According to scalar-relativistic r²SCAN, the isolated neutral Mo–Ta diatomic system (lowest electronic state found, interaction energy divided by the bare nuclear Coulomb repulsion) (remark: not checked against measurements) has a screening function χ at an internuclear separation of 0.35 Å of 0.0813, a screening function χ at an internuclear separation of 0.4 Å of 0.0637, a screening function χ at an internuclear separation of 0.45 Å of 0.0502, a screening function χ at an internuclear separation of 0.5 Å of 0.0392, a screening function χ at an internuclear separation of 0.6 Å of 0.0247 and a screening function χ at an internuclear separation of 0.7 Å of 0.0164.
At the r²SCAN ΔSCF on r²SCAN+rVV10 geometries level, a C atom (in C6H19GaHfN3O2; bonded to 3 H and N; one of 6 alike) of the adsorbed product of the step Ga-O-H* + Hf(NMe2)4 → Ga-O-Hf(NMe2)3* + HNMe2 (earlier: GaMe3 binds at O-H and loses Me as CH4, then H2O replaces the grafted group's Me with OH, releasing CH4 (twice)) on (101)-oriented α-cristobalite SiO2 with a single-silanol surface concentration of 4.9 × 10¹⁴ cm⁻² (coverage 0.61 × 10¹⁴ cm⁻²) (remark: not checked against measurements; the product may have lower forms) shows a shift of the carbon 1s binding energy from that of carbon bonded to 3 H and one N in tetrakis(dimethylamino)hafnium vapour of 0.20 eV, a C 1s binding-energy shift excluding final-state relaxation (reference: C bonded to 3 H and N in the gas-phase Hf(NMe2)4 precursor) of 0.61 eV and a final-state relaxation part of the C 1s chemical shift relative to C bonded to 3 H and one N in an isolated Hf(NMe2)4 molecule of -0.41 eV.
According to HSE06 on r²SCAN geometries, an In atom (with a share of the trapped electrons; neighbours O at 2.09, 2.15, 2.34 and 2.37 Å; nearest metal Zn at 3.14 Å; 1.75 Å from the defect) at an O vacancy (charge 0; the missing O was bonded to 2 In and 1 Zn; nearest metals In at 1.7 Å, In at 1.9 Å, Zn at 2.1 Å, In at 3.4 Å and In at 3.5 Å) in a-InGaZnO (In:Ga:Zn = 10:1:1) (remark: such values missed their lab check, which had only other elements; a learned potential made the glass; it may ionize in a larger cell) has a C_Q(¹¹⁵In) of 226 MHz and a quadrupolar asymmetry of 0.59.
According to harmonic transition-state theory on RPBE//rev-vdW-DF2, the reaction [CH3][N]1[Si]2[N]([CH3])[C]12[CH3]* → cyclo[C(CH3)(NCH3)N(CH3)Si]* on Ir(111) (remark: only an estimate, as no saddle converged; further bonds break past the saddle) has a log10 kf(200 °C) in s⁻¹ of -4.3, a log10 kf(300 °C) in s⁻¹ of -1.9, a log10 kf(400 °C) in s⁻¹ of -0.1 and a 300 °C reverse rate constant, log10(k/s⁻¹) of 13.1.
At the PBE0-D3(BJ) on r²SCAN+rVV10 geometries level, the reaction Ti-O + H2 → Ti-H + H-O of one molecule with one Ti-O bond in TiO2 with an amorphous structure (for the bond with the lowest-lying transition state identified) (remark: barely checked against measurements; a learned potential made the glass; probably about 0.2 eV too low, to judge by coupled cluster on molecules; the search is unsure in glasses with a metal; reducing the cations instead may be far more favourable; the attacked bond doesn't fully break; includes the molecule's move from another atom, where it may react more easily) shows a barrier to reaction from the molecule's energetically most favourable state beside the bond of 0.48 eV.
According to HSE06 (partly with r²SCAN force constants) + T-matrix and Boltzmann transport, La on Ga's site in ZnInGaO4 in R3m (ordered model, neutral, 1e20 defects/cm³, averaged over directions) (remark: the same calculation in r2SCAN missed its lab check; the real, disordered material conducts heat much less well) has a 200 K lattice thermal conductivity of 30.4 W/m·K, a 400 K lattice thermal conductivity of 14.2 W/m·K and a 600 K lattice thermal conductivity of 9.40 W/m·K.
At the DFT-r2SCAN level, wurtzite Al0.67Sc0.33N in which Ti replaces 2.08% of the cations and C replaces 2.08% of the anions (zero external stress, random alloy modelled by one Al31Sc16TiCN47 SQS) shows an ε11^S (static, ⊥ c) of 9.70 and an ε∥(0) for E ∥ c at fixed strain of 13.43.
At the DFT-r2SCAN level, a free-standing 0.55 nm diameter [001] nanowire of TiSi2 in Cmcm (6 atoms per repeat, as Ti2Si4) shows a broken-bond fraction of the ideal bulk-truncated structure (bulk bonds ≤ 3.1 Å) of 38 % and an undercoordinated atom fraction (as cut, before relaxation) of 100 %.
At the HSE06 on r²SCAN geometries level, a Zn atom (bonded to 5 O at 1.99 to 2.17 Å) in a-InGaZnO (In:Ga:Zn = 4:2:3) (undefected host, quenched structure no. 2) (remark: such values missed their lab check; a learned potential made the glass) shows a ⁶⁷Zn C_Q of 16.9 MHz.
According to HSE06 on r²SCAN geometries (VASP), interstitial Pd atom at a coherent twin interface on the (111) plane of silicon in Fd-3m, no. 227 (charge state 0) (remark: not checked against measurements) has a segregation energy for the most stable site in the planar fault, with negative values meaning binding of -0.059 eV.
At the r²SCAN with spin–orbit coupling level, intermetallic Ca2Pd2Cd in Immm, no. 71 (structure optimized with r2SCAN, axes chosen so that c > b > a) shows a (ρ₀λ)_a, constant mean free path of 10.7 ×10⁻¹⁶ Ω m², a ρλ along the b axis at constant λ of 15.2 ×10⁻¹⁶ Ω m², a product of bulk resistivity and electron mean free path for current along c, with constant mean free path of 18.9 ×10⁻¹⁶ Ω m² and a product of bulk resistivity and electron mean free path ρ0λ (constant λ, conductivity averaged over directions) of 14.1 ×10⁻¹⁶ Ω m².
At the r²SCAN+rVV10//rev-vdW-DF2 level, MoO2I2* + Zn* → MoO2I* + ZnI* on Mo(110) (remark: this method puts whole depositions too far uphill; a bond is so stretched that an adsorbate may be little more than its pieces) shows a reaction energy at infinite separation of the adsorbed species of -0.02 eV.
According to ωB97M-V//ωB97X-D3(BJ), the gas-phase dissociation SiF3(OSiH3)⁻ → SiF3 + SiH3O⁻ (remark: not checked against measurements; the ion is at best metastable) has an E_diss at 0 K of 2.48 eV.
According to r²SCAN-D4//ωB97X-D3(BJ), gaseous GaEt2Cl (name: chlorodiethylgallium) (remark: not checked against measurements) has an adiabatic IE of 8.43 eV, an EA (adiabatic) of 0.59 eV and a VDE (anion) of 1.54 eV.
According to DFT-r2SCAN, a substitutional nitrogen impurity (N_O) in an amorphous oxide of In and Ga in the atomic ratio 3:1 (EF at CBM, vs. ½N2 and ½O2, original O-site coordination: 1 Ga (1.82 Å) + 2 In (2.23, 2.24 Å)) (remark: a learned potential made the glass; not checked against measurements, and a related check on crystals missed; one site in one model) has a charged-state formation energy (q = +1) of 4.84 eV and a charged-state formation energy (q = -1) of 4.09 eV.
According to DFT-r2SCAN, a Zn atom (bonded to 4 O; 3.82 Å from the defect) at an O vacancy (charge +2; the missing O was bonded to 1 In and 2 Ga; nearest metals Ga at 2.2 Å, In at 2.3 Å, Ga at 2.4 Å, Ga at 3.4 Å and Zn at 3.5 Å) in a-InGaZnO (In:Ga:Zn = 2:3:1) (remark: not checked against measurements; a learned potential made the glass; without the cell's charged background, about 0.2 eV higher per unit of positive charge; with the core hole its sign may differ) has an initial-state Zn 1s binding energy relative to the average for zinc in the defect-free film of 0.32 eV and an initial-state Zn 1s core-level shift (CLS) from the same atom's binding energy in the pristine structure of 0.05 eV.